Computed values

crystal  space group  system  theory  result
C16H15FO4  P-1  -  r2SCAN+rVV10  electron effective mass 10.00 m_e
Tl2PbNb2O7  No. 12  -  r2SCAN+rVV10 shifted to the HSE06 gap  refractive index n at 39° from [100] (λ = 589 nm) 2.48; refractive index n_b at 589 nm 2.55; principal refractive index at 589 nm (axis inclined 28° to c) 2.66
HoPtSb  F-43m  -  DFT (r2SCAN)  stiffness coefficient c11 182 GPa; stiffness coefficient c12 76.4 GPa; stiffness coefficient c44 56.6 GPa
Sc7Zr2  No. 63  -  DFT (r2SCAN)  formation energy 0.01 eV/atom
Rh5ZnIn4  No. 123  -  DFT (r2SCAN)  Rh 4d contribution to N(E_F) in states per eV per Rh atom 0.31; Zn 3d contribution to N(E_F) in states per eV per Zn atom 0.009; In 5s contribution to N(E_F) in states per eV per In atom 0.011; In 5p contribution to N(E_F) in states per eV per In atom 0.14
Li2SrCaBr6  No. 146  -  r2SCAN+rVV10 shifted to the HSE06 gap  RI (long-wavelength limit) 1.78; electronic dielectric constant 3.19; 589 nm refractive index 1.82; long-wavelength birefringence 0.011; optical birefringence at 589 nm 0.012; constringence 35
K2PuI4Br2  No. 12  -  r2SCAN+U  average Bader volume per K atom 25.8 Å³; average Bader volume per Pu atom 20.3 Å³; average Bader volume per I atom 54.3 Å³; average Bader volume per Br atom 43.9 Å³
Cs2NbSCl5  I4mm  -  r2SCAN+SOC  valence-band spin splitting Δ_v 0.00 meV; spin splitting Δ_CB 0.00 meV
K2NpPuN4  No. 10  Np-237 Moessbauer spectrometry  DFT (r2SCAN)  δ(Np) relative to NpAl2 -41 mm/s
Fe2MnSb  Fm-3m  -  DFT (r2SCAN)  Fermi-level DOS including spin-orbit effects 0.67 per eV per atom
BaCa2Ga2Al3  No. 194  -  DFT (r2SCAN)  unscreened Drude ħω_p 2.82 eV; lowest principal unscreened plasma frequency 2.19 eV; lowest plasmon energy 11.67 eV; solar energy absorption of an opaque layer 43 %; visible light transmittance of a 10 nm film 22 %; hyperbolic spectral bandwidth Δ(ħω) 0.00 eV
C14H18Br4GeN2  No. 12  -  r2SCAN+rVV10  m_e* along b 0.58 m_e; electron effective mass m_e* at 2° from a 3.3 m_e; electron effective mass in a direction tilted 2 degrees from the perpendicular to the ab plane 5.6 m_e
Bi2InO4Cl  No. 123  -  DFT (r2SCAN)  V/N 16.2 Å3/atom
La2RhCu3As4  No. 115  -  DFT (r2SCAN)  reflectance (λ = 450 nm) 47 %; reflectance (λ = 550 nm) 50 %; reflectance (λ = 633 nm) 50 %; reflectance (λ = 650 nm) 50 %
C3H4N2O2  C2/c  -  r2SCAN+rVV10  electron effective mass 1.90 m_e
C2H12GaN2O11P3  No. 9  -  r2SCAN+rVV10 shifted to the HSE06 gap  RI (long-wavelength limit) 1.57; electronic dielectric constant 2.47; 589 nm refractive index 1.58; long-wavelength birefringence 0.015; optical birefringence at 589 nm 0.015; constringence 83